{"compound": "Pca2_1 ZrO2 (111) slab in vacuum (5 cation layers)", "system": "polar axis ∥ c, surface O-to-F exchange (2 F per O) at a coverage of 2 exchanged O per 46 Å² on each face", "method": "one-shot HSE06 on r2SCAN+rVV10 orbitals and geometries", "remark": "this method missed its lab check; it may have no barrier to the lower form; only metastable; the k-mesh can miss a band edge", "ionization energy from the bulk VBM at the positive polar surface [eV]": 8.99, "bulk-referenced ionization potential of the negatively polarized surface [eV]": 10.29}
{"compound": "isolated slab with 5 metal-atom layers built from bulk P42/nmc HfO2 in the (101) orientation", "system": "bare surfaces, 1 × 2 lateral supercell, indices for lattice parameters 3.6, 3.6 and 5.2 Å", "method": "r2SCAN+rVV10", "remark": "the same calculation in HSE06 missed its lab check; it may have no barrier to the lower form; only metastable; the k-mesh can miss a band edge", "mean bulk-based ionization potential (IP) of the top and bottom surfaces [eV]": 7.61}
{"compound": "a free-standing (-101) film of 6 cation layers cut from monoclinic (P21/c) Hf0.5Zr0.5O2", "system": "Hf and Zr in alternate planes, bare", "method": "HSE06 on r2SCAN+rVV10 geometries", "remark": "this method missed its lab check; the k-mesh can miss a band edge", "mean bulk-based ionization potential (IP) of the top and bottom surfaces [eV]": 7.46}